Simulation summary

compound & space group & method & result & experimental value \\
\hline
perovskite CaO₃Rh & - & r²SCAN & calculated density 5.63 g/cm3; ΔE vs. competing phases 25 meV/atom; cohesive energy per atom 5.10 eV atom⁻¹; N(EF) 0.35 per eV per atom & - \\
ScIn2 & Cmmm & r²SCAN & calculated density 6.73 g/cm3; ΔE vs. competing phases -18 meV/atom; cohesive energy per atom 3.41 eV atom⁻¹; N(EF) 0.45 per eV per atom & - \\
rhodium silicide (Rh₂Si) & Pnma & r2SCAN+rVV10 & mean atomic volume 13 Å³/atom & - \\
strontium titanium oxide (Sr₂Ti₃O₈) & Cmm2 & r2SCANh & mean atomic volume 12 Å³/atom & - \\
rock-salt ThN & Fm-3m & r²SCAN & calculated density 11.83 g/cm3; cohesive energy per atom 7.08 eV atom⁻¹; N(EF) 0.509 per eV per atom & density = 11.9 g/cm³, cohesive energy = 1426 kJ/mol (heats of formation) \\
Fe₅Ga intermetallic & Cmmm & r2SCAN+DMFT at 600 K with a fixed double counting, paramagnetic, with an assumed rate for phonons & ρ (paramagnetic, DMFT, T = 600 K) 115 micro-ohm cm; S(600 K) from paramagnetic DMFT 6 μV K⁻¹ & - \\
Ca3Ga4O9 & Cmm2 & HSE & calculated energy gap 4.4 eV & - \\
silver platinum selenide (AgPt₂Se₃) & P3̄m1 & G0W0@r2SCAN (with r2SCAN's spin-orbit coupling added) & calculated min. direct gap (G0W0, incl. SOC) 0.38 eV; calculated G₀W₀+SOC gap difference Eg(direct) − Eg(fundamental) 0.18 eV & - \\
LiTaNb₂ intermetallic & Cmmm & Meep, on r2SCAN & dense-line contrast of the mask 91.4 %; mask-induced best-focus difference between two pitches 11.4 nm & - \\
Ag2ZnSiSe3S & Cm & perturbation theory (r2SCAN) & optical dielectric constant (AMSET input) 6.8 & - \\
rubidium zinc arsenide (Rb₂Zn₅As₄) & Cmcm & Boltzmann equation in r2SCAN+rVV10 & coherence fraction κC/(κP + κC) at room temperature in vdW-corrected r2SCAN 16.41 %; ratio of maximum to minimum directional lattice thermal conductivity at room temperature from the Boltzmann transport equation with the r2SCAN functional 1.42; r2SCAN BTE phonon thermal conductivity κph in the direction of poorest heat conduction at room temperature 1.33 W/mK; mean phonon Γ/ω (r2SCAN+vdW, 300 K) 4.2 %; average lattice thermal conductivity at room temperature from the Boltzmann transport equation with r2SCAN 1.69 W/mK & - \\
scandium zirconium oxide (Sc₂ZrO₅) & Pnma & r²SCAN & LTC in the direction of easiest heat flow at room temperature from the phonon Boltzmann equation at the r2SCAN level 2.78 W/mK & - \\